First-principles data

A surface Al atom (bonded to 5 O; 1.4 Å below the adsorbate-free surface's top heavy atom; one of 2 alike) beside reacted MoCl5 (turned into Cl5HMoO (with OH from the slab, with no bond to the surface)) on hydroxylated α-Al2O3(0001), with 15.3 bridging OH per nm² (coverage 0.73 per nm²) was studied in r2SCAN ΔSCF on r2SCAN+rVV10 geometries (remark: its lab check passed, but had no case like this; other products may be lower), where its Al 2p3/2 core-level shift with respect to the substrate line equals 0.41 eV, its initial-state contribution to the substrate-referenced aluminum 2p3/2 binding-energy shift equals 0.28 eV and its final-state relaxation term in BE(Al 2p3/2) − BE(substrate Al 2p3/2) equals 0.13 eV.
Interstitial carbon in periclase (magnesium monoxide) (+4 charge state, excluding phonon scattering by free carriers) was studied in HSE06 (partly with r2SCAN force constants) + T-matrix and Boltzmann transport (remark: the same calculation in r2SCAN missed its lab check on dopants that give free carriers; the defect's scattering is probably a little low), where its lattice thermal conductivity (LTC) with 1 × 10^17 defects/cm^3 at T = 300 K equals 54.8 W m-1 K-1, its κL at 300 K with 1 × 10¹⁸ defects/cm³ equals 54.4 W m-1 K-1, its κph (T = 300 K, n_def = 1 × 10¹⁹ cm⁻³) equals 50.6 W m-1 K-1, its lattice thermal conductivity at 300 K for a defect concentration of 1 × 10²⁰ cm⁻³ equals 33.3 W m-1 K-1 and its phononic thermal conductivity at 300 K with 1 × 10²¹ defects per cubic centimetre equals 13.4 W m-1 K-1.
Within optB88-vdW//rev-vdW-DF2, the dmpd (2,4-dimethylpentadienyl) H-loss step Ru(dmpd)2* → Ru(CH3C(CH)CHC(CH2)CH3)(dmpd)* + H* on Ru(10-15) precovered with 5.9 CO per nm² (1.69 nm² cell, dmpd: 2,4-dimethylpentadienyl) (remark: the same calculation in rev-vdW-DF2 missed its lab check on clean surfaces' barriers; any barrier to entering the layer is left out) is found to have an apparent activation energy relative to the gas-phase reactant of -3.29 eV.
Within RPBE, a dangling bond of O3≡Si• type near the Si(001)/SiO2 interface (3.1 Å into the amorphous SiO2 from interface 1, total charge 0, reaction: Si• + HCl → Si-Cl + H) (remark: one path at one site in one model; not checked against measurements) is found to have an energy barrier from the initial state to the transition state of 0.39 eV, a backward barrier of 0.50 eV and an energy of reaction (final minus initial state) of -0.11 eV.
a 4-atom aluminum nucleus on the surface of monolayer MoSe2 (lowest total energy among the structures sampled, no cluster-surface reaction) was studied in rev-vdW-DF2 (remark: the same calculation in r2SCAN+rVV10 missed its lab check), where its per-atom dissociation energy of the supported cluster into isolated adatoms equals 0.65 eV, its adatom detachment energy (one atom, final state an isolated adatom) equals 1.47 eV, its formation energy per atom relative to the bulk metal equals 1.34 eV, its average energy per atom needed to remove all atoms of the cluster from the surface to vacuum as free atoms equals 2.01 eV and its fragmentation energy into adsorbed clusters of 2 and 2 atoms equals 1.82 eV.
Within harmonic transition-state theory on RPBE//rev-vdW-DF2, the reaction Zr(CH3NCH2)(N(CH3)2)3* → Zr(N(CH3)2)3* + CH3NCH2* on Al-terminated D023-ZrAl3(110) is found to have a log10 of the forward rate constant in s⁻¹ at 200 °C of 1.9, a log10 of the forward rate constant in s⁻¹ at 300 °C of 3.8, a log10 of the forward rate constant in s⁻¹ at 400 °C of 5.0 and a log10 of the reverse rate constant in s⁻¹ at 300 °C, per site at unit coverages of 3.6.
A C atom (bonded to 3 H and Al; one of 2 alike) of intact adsorbed AlMe2(OiPr) on bare Al(111) surface (adsorbate coverage of 0.91 per nm²) was studied in r2SCAN ΔSCF on r2SCAN+rVV10 geometries (remark: not checked against measurements), where its C 1s core-level shift vs. C bonded to 3 H and Al in gaseous AlMe2(OiPr) (adsorbate-free surface work function added) equals -2.00 eV, its initial-state part of the C 1s shift (relative to C bonded to 3 H and Al in gaseous AlMe2(OiPr), after adding the adsorbate-free surface's work function) equals 0.14 eV and its final-state (screening) part of the C 1s shift (relative to C bonded to 3 H and Al in gaseous AlMe2(OiPr), after adding the adsorbate-free surface's work function) equals -2.14 eV.
Co(iPr-amd)2 adsorbed on Si-terminated CoSi2(111) precovered with 2.0 N(CH3)2 per nm² (1.49 nm² cell, iPr-amd: N,N'-diisopropylacetamidinate) was studied in optB88-vdW//rev-vdW-DF2 (remark: the same calculation in rev-vdW-DF2 missed its lab check on clean surfaces; it binds differently on the clean surface), where its adsorption energy relative to that on the clean surface (positive = destabilized) equals 1.07 eV.
An O atom (bonded to 3 In and 1 Zn at 2.06 to 2.22 Å) in amorphous In-Zn-O with In:Zn = 1:5 (defect-free, melt-quenched sample 4) was studied in LAK on r2SCAN geometries (remark: such values missed their lab check; a learned potential made the glass; the sign means little, as η is near 1), where its NQCC C_Q for ¹⁷O equals 2.52 MHz.
Within r2SCAN with semicore states, an O atom (bonded to 2 In and 1 Ga at 1.83 to 2.07 Å) in amorphous InGaZnO4 quenched at 3 K/ps (defect-free, melt-quenched sample 6) (remark: such values missed their lab check; a learned potential made the glass) is found to have a NQCC C_Q for ¹⁷O of 5.45 MHz.
InN:O (P63mc, [O] = 2.0×10²¹ cm⁻³, 6.25% of N sites) (periodically doped with neutral impurities, r2SCAN cell parameters from before doping, excluding SOC) was studied in r2SCAN (remark: the same calculation in HSE06 missed its lab check), where its Fermi energy referenced to the VBM equals 1.929 eV, its blue shift of the absorption edge equals 2.128 eV, its optical m* for n-type carriers equals 0.576 m0 and its unscreened plasma frequency equals 2.19 eV.
Within PBEsol on HSE06 geometries, a substitutional silver dopant in diamond (carbon) (charge +2, spin 1/2, about C3v symmetry, nucleus: C with 4 C at 1.52 to 1.54 Å, 3.64 Å from the atom with the most spin, mean of 3 alike) is found to have an isotropic ¹³C hyperfine coupling constant of 8.10 MHz, a dipolar part of the ¹³C hyperfine interaction, (A∥ − A_iso)/2 of 1.70 MHz and an integrated spin magnetization in the atom's Voronoi volume of 0.011 electrons.
Substitutional O on the Si site at the interstitial-type Frank partial dislocation in Si (elemental silicon) (Fd-3m, no. 227) (Burgers vector 1/3⟨111⟩, line along ⟨110⟩, fault plane (111), core structure: 5/7 ring, with every atom fourfold, one defect per 15.4 Å of line) was studied in r2SCAN, where its shortest bond length of O at the dislocation core in the 0 charge state equals 1.71 Å, its Löwdin atomic charge of O at the dislocation core (defect charge state 0) equals -0.76 e, its distance of the lowest-energy site from the dislocation core centre, charge state 0 equals 0.9 Å and its excess Voronoi volume of its most stable site in the clean dislocation core, for charge state 0 equals -2.9 %.
A neutral Al atom on Si's site in clean strained Si(001)-(2×1), ε∥ = −1.5% (2.29 nm² supercell) was studied in HSE06-D3(BJ)//r2SCAN+rVV10 (remark: r2SCAN+rVV10 missed its lab check; includes a rearrangement of the surface; its electronic state is in doubt; may include the trapping of the dopant's carrier), where its E_seg, 9th → 2nd layer (negative if favorable) equals -0.86 eV, its ΔE(9→3) under a dimer row, negative when favorable equals -0.91 eV and its segregation energy from the ninth to the fourth atomic layer (under a dimer row), negative if favourable equals -0.35 eV.
Within B3LYP-D4/C-PCM, the cleavage of the Mo–O bond by aqueous HF2⁻ in the MoO2(OH)-OMoO2OH cluster model of MoO3 (with 6 extra explicit water molecules and 1 M etchant, route where the new group first attaches to the metal) (remark: this method missed its lab check; the metal has fewer neighbors than in many solids, so may react far more easily than its film; the metal may hold too few waters; ωB97M-V's barriers on metals are below measured ones; forms with a further bridge, which can be much lower, were left out) is found to have an increase in Gibbs energy at 25 °C across the pair of points setting the barrier in ωB97M-V of 43.7 kJ/mol.
the (42-61) twin interface in TaN (WC type) was studied in r2SCAN, where its radius of the largest interstitial hole, to the nearest nucleus equals 2.08 Å.
A Zn atom (with a share of the trapped electrons; neighbours O at 1.93, 1.95 and 2.47 Å; nearest metal Zn at 2.51 Å; 1.41 Å from the defect) at an O vacancy (charge 0; the missing O was bonded to 1 Ga and 3 Zn; nearest metals Zn at 1.4 Å, Zn at 1.8 Å, Zn at 1.8 Å, Ga at 3.2 Å and Zn at 3.2 Å) in amorphous Ga-Zn oxide (Ga:Zn = 1:2) was studied in HSE06 ΔSCF on r2SCAN geometries (remark: not checked against measurements; a learned potential made the glass; includes a lasting rearrangement of the glass), where its Zn 2p chemical shift in binding energy, referenced to the average of all Zn sites in the defect-free film equals -0.15 eV.
A neutral Pb atom on Ge's site in hydrogen-passivated germanium (111) surface (1.25 nm² supercell) was studied in rev-vdW-DF2//r2SCAN+rVV10 (remark: r2SCAN+rVV10 missed its lab check), where its E_seg, L8 → L1 (negative if favorable) equals 0.16 eV, its segregation energy from the eighth atomic layer to the second atomic layer (negative if favourable) equals -0.03 eV, its layer-8-to-layer-3 segregation energy, negative if favored equals -0.07 eV and its E_seg, L8 → L4 (negative if favorable) equals -0.02 eV.
an additional F atom in a-Ru72B28 (in one cell, at the highest saddle of the easiest endless path, with nearby atoms Ru 2.06, Ru 2.08, Ru 2.08, Ru 2.14, Ru 2.60 Å away, without zero-point energy) was studied in PBEsol on rescaled r2SCAN geometries (remark: not checked against measurements; a most stable site has a host atom moved to another place, and a lower one may have been missed; for H in metallic glasses such barriers are mostly above the measured ones; a learned potential made the glass), where its diffusion energy barrier equals 1.69 eV.
Within r2SCAN+rVV10, perovskite CaTiO3 with 1 La for Ca and 1 Sc for Ti in 8 formula units (one quasi-random cell, stress-free, space group P1, pseudocubic axes a ≤ b ≤ c) (remark: not checked against measurements; the perovskite cell's tilts and polarity may come from its cation order; functionals disagree on how polar it is; includes local shifts around the defects) is found to have an average a-axis polar displacement of titanium atoms of 0.004 Å, a mean Ti polar displacement along the b axis of 0.045 Å and a mean Ti polar displacement along the c axis of 0.014 Å.
An F atom (bonded to C, and to Hf of the surface; one of 2 alike) of intact adsorbed CHF3 on bare monoclinic-phase HfO2 (001) substrate (adsorbate coverage of 0.95 per nm²) was studied in HSE06 ΔSCF on r2SCAN+rVV10 geometries (remark: its lab check passed, but had no case like this; the surface is metastable, as it has a lower form; a bond of the surface opens), where its F 1s BE (vs. E_vac of the adsorbate-free surface, one-point calibration to experiment) equals 694.92 eV.
Within r2SCAN-D4/SMD//B3LYP-D4 with no outer waters, the aqueous conversion of [Pb(C6H4O7)(H2O)]²⁻ (distorted seesaw, singlet, ligand bound by 1 alcohol O and 2 carboxyl O) to [Pb(C6H5O7)(OH)(H2O)]²⁻ (square pyramidal, singlet, ligand bound by 1 alcohol OH and 2 carboxyl O, protonated at coordinated alcohol O) (balanced by liquid water; ligand, in any protonation state: citrate) (remark: not checked against measurements) is found to have a standard-state Gibbs free energy change (25 °C) of 18.0 kJ/mol.
Within HSE06 (partly with r2SCAN force constants) + T-matrix and Boltzmann transport, interstitial aluminum in zinc-blende boron nitride (+1 charge state, excluding phonon scattering by free carriers) (remark: the same calculation in r2SCAN missed its lab check on dopants that give free carriers; the defect's scattering is probably a little low; from a small supercell, whose images affect the defect strongly) is found to have a lattice thermal conductivity (LTC) with 1 × 10^17 defects/cm^3 at T = 300 K of 898 W m-1 K-1, a κL at 300 K with 1 × 10¹⁸ defects/cm³ of 840 W m-1 K-1, a κph (T = 300 K, n_def = 1 × 10¹⁹ cm⁻³) of 585 W m-1 K-1 and a lattice thermal conductivity at 300 K for a defect concentration of 1 × 10²⁰ cm⁻³ of 237 W m-1 K-1.
Within RPBE on rescaled r2SCAN geometries, an isolated 3 nm thick (010) slab of NiSi (nickel monosilicide) (Pnma, no. 62) (thickness: 18 atomic layers, top-side adsorbate: ordered H at 3.5 atoms/nm², temperature: 300 K, transport direction: [001]) (remark: not checked against measurements) is found to have a width-normalised ballistic conductance for a chemical potential shift of -0.2 eV of 13.6 G₀/nm, a width-normalised ballistic conductance for a chemical potential shift of -0.1 eV of 13.9 G₀/nm, a width-normalised ballistic conductance for a chemical potential shift of +0.1 eV of 13.5 G₀/nm and a width-normalised ballistic conductance for a chemical potential shift of +0.2 eV of 14.0 G₀/nm.